DFT results

Q: What does PBEsol + Boltzmann transport with a constant mean free path give for GeHfNi (#62) (structure optimized with r2SCAN, axes chosen so that c > a > b) (remark: not checked against measurements)?
A: The orbital contribution to the transverse MR ratio (3-axis avg., B·λ = 100 T·nm) is 4.1 %, the orbital contribution to the transverse MR ratio (3-axis avg., B·λ = 1000 T·nm) is 110 %, the orbital contribution to the longitudinal magnetoresistance at Bλ = 100 T nm, averaged over x, y and z is 0.98 % and the orbital contribution to the longitudinal magnetoresistance at Bλ = 1000 T nm, averaged over x, y and z is 13 %.

Q: What does PBEsol + Boltzmann transport with a constant mean free path give for InLu2Ni2 (#127) (r2SCAN lattice parameters and atomic positions) (remark: not checked against measurements)?
A: The orbital contribution to the transverse MR ratio (3-axis avg., B·λ = 100 T·nm) is 3.3 %, the orbital contribution to the transverse MR ratio (3-axis avg., B·λ = 1000 T·nm) is 69 %, the orbital contribution to the longitudinal magnetoresistance at Bλ = 100 T nm, averaged over x, y and z is 0.91 % and the orbital contribution to the longitudinal magnetoresistance at Bλ = 1000 T nm, averaged over x, y and z is 12 %.

Q: What does r2SCAN+SOC + Boltzmann transport with a constant mean free path give for Mn5Si3-type Zr5Si3 (P63/mcm) (r2SCAN structure) (remark: not checked against measurements)?
A: The orbital contribution to the transverse MR ratio (3-axis avg., B·λ = 100 T·nm) is 1.7 %, the orbital contribution to the transverse MR ratio (3-axis avg., B·λ = 1000 T·nm) is 37 %, the orbital contribution to the longitudinal magnetoresistance at Bλ = 100 T nm, averaged over x, y and z is 0.46 % and the orbital contribution to the longitudinal magnetoresistance at Bλ = 1000 T nm, averaged over x, y and z is 8.6 %.

Task: estimate the PBEsol + Boltzmann transport with a constant mean free path result for LaLi2O7Ta2 (#139) (r2SCAN lattice parameters and atomic positions) (remark: not checked against measurements).
Answer: orbital contribution to the transverse MR ratio (3-axis avg., B·λ = 100 T·nm) 0.43 %, orbital contribution to the transverse MR ratio (3-axis avg., B·λ = 1000 T·nm) 24 %, orbital contribution to the longitudinal magnetoresistance at Bλ = 100 T nm, averaged over x, y and z 0.25 % and orbital contribution to the longitudinal magnetoresistance at Bλ = 1000 T nm, averaged over x, y and z 2.6 %

Q: What does r2SCAN+SOC + Boltzmann transport with a constant mean free path give for BaCu2Sb2 (#129) (r2SCAN lattice parameters and atomic positions) (remark: not checked against measurements)?
A: The orbital contribution to the transverse MR ratio (3-axis avg., B·λ = 100 T·nm) is 2.8 %, the orbital contribution to the transverse MR ratio (3-axis avg., B·λ = 1000 T·nm) is 86 %, the orbital contribution to the longitudinal magnetoresistance at Bλ = 100 T nm, averaged over x, y and z is 0.44 % and the orbital contribution to the longitudinal magnetoresistance at Bλ = 1000 T nm, averaged over x, y and z is 7.6 %.

Q: What does LAK + Boltzmann transport with a constant mean free path give for BaSe3Ta (#194) (r2SCAN lattice parameters and atomic positions) (remark: not checked against measurements; without dispersion, so weakly bound layers or chains may lie too far apart)?
A: The orbital contribution to the transverse MR ratio (3-axis avg., B·λ = 100 T·nm) is 0.48 %, the orbital contribution to the transverse MR ratio (3-axis avg., B·λ = 1000 T·nm) is 25 %, the orbital contribution to the longitudinal magnetoresistance at Bλ = 100 T nm, averaged over x, y and z is 0.082 % and the orbital contribution to the longitudinal magnetoresistance at Bλ = 1000 T nm, averaged over x, y and z is 3.9 %.

Task: estimate the PBEsol + Boltzmann transport with a constant mean free path result for CuLaSn (#194) (r2SCAN lattice parameters and atomic positions) (remark: not checked against measurements).
Answer: orbital contribution to the transverse MR ratio (3-axis avg., B·λ = 100 T·nm) 2.9 %, orbital contribution to the transverse MR ratio (3-axis avg., B·λ = 1000 T·nm) 82 %, orbital contribution to the longitudinal magnetoresistance at Bλ = 100 T nm, averaged over x, y and z 0.49 % and orbital contribution to the longitudinal magnetoresistance at Bλ = 1000 T nm, averaged over x, y and z 9.1 %

Q: What does r2SCAN + Boltzmann transport with a constant mean free path give for BaCuSn2 (#63) (structure optimized with r2SCAN, axes chosen so that b > a > c) (remark: not checked against measurements)?
A: The orbital contribution to the transverse MR ratio (3-axis avg., B·λ = 100 T·nm) is 3.8 %, the orbital contribution to the transverse MR ratio (3-axis avg., B·λ = 1000 T·nm) is 85 %, the orbital contribution to the longitudinal magnetoresistance at Bλ = 100 T nm, averaged over x, y and z is 1.7 % and the orbital contribution to the longitudinal magnetoresistance at Bλ = 1000 T nm, averaged over x, y and z is 22 %.